{"compound": "hydroxylated α-cristobalite SiO₂(101) with 4.9 single silanols per nm²", "system": "etch step (*O)3Si(OH) + HF(g) → (*O)3SiF + H2O(g) (HF replacing OH, with a neighbouring group of the surface as the proton's relay), 1.63 nm² cell", "method": "transition-state theory on r²SCAN+rVV10", "remark": "this method missed its lab check on barriers", "log10 of the rate of crossing the barrier in s⁻¹ (from the gas at 1 Torr, per free site, 250 °C)": -9.0, "log10 of the rate of crossing the barrier in s⁻¹ (from the gas at 1 Torr, per free site, 600 °C)": -4.9, "log10 of the rate constant of crossing the barrier in s⁻¹ (from the adsorbed state, 25 °C)": -17.7, "log10 of the rate constant of crossing the barrier in s⁻¹ (from the adsorbed state, 250 °C)": -5.1, "log10 of the rate constant of crossing the barrier in s⁻¹ (from the adsorbed state, 600 °C)": 1.6}
{"compound": "(2×1)-reconstructed Si(100) surface with each dimer atom capped by a single Br", "system": "etch step (*Si)2(*SiBr)SiBr + HCl(g) → (*Si)2SiBrCl + *SiHBr (HCl breaking the Si-Si dimer bond), 1.18 nm² cell", "method": "transition-state theory on HSE06-D3(BJ)//r²SCAN+rVV10", "remark": "r2SCAN+rVV10 missed its lab check on barriers", "log10 of the rate of crossing the barrier in s⁻¹ (from the gas at 1 Torr, per free site, 25 °C)": -30.2, "log10 of the rate of crossing the barrier in s⁻¹ (from the gas at 1 Torr, per free site, 250 °C)": -16.1, "log10 of the rate of crossing the barrier in s⁻¹ (from the gas at 1 Torr, per free site, 600 °C)": -8.5, "log10 of the rate constant of crossing the barrier in s⁻¹ (from the adsorbed state, 25 °C)": -25.4, "log10 of the rate constant of crossing the barrier in s⁻¹ (from the adsorbed state, 250 °C)": -10.2}
{"compound": "Si(001)-(2×1):Cl", "system": "reaction H2(g) + Cl* → H* + HCl(g) (exchange with a surface group; the two bonds swap partners) at a surface Ge atom next to Si, 2.36 nm² cell", "method": "transition-state theory on rev-vdW-DF2//r²SCAN+rVV10", "remark": "not checked against measurements; other bonds change too", "log10 of the rate of crossing the barrier in s⁻¹ (from the gas at 1 Torr, per free site, 400 °C)": -8.3, "log10 of the rate of crossing the barrier in s⁻¹ (from the gas at 1 Torr, per free site, 600 °C)": -5.5, "log10 of the rate of crossing the barrier in s⁻¹ (from the gas at 1 Torr, per free site, 800 °C)": -3.7, "log10 of the rate of crossing the barrier in s⁻¹ (from the gas at 1 Torr, per free site, 1000 °C)": -2.5}